Simulation summary

According to MACE-MPA-0 (machine-learned potential), Sn2SeTe (P4/mmm) (+2.25% biaxial strain in the (100) plane) has a strain energy of 6.599 meV per atom and a mean in-plane stress (negative in compression) of 1.525 GPa. According to DFT (PBEsol), Pt2GeSi (Pmc21) has an electronic density of states near the Fermi level (within about 0.4 eV) of 0.259 states/eV per atom.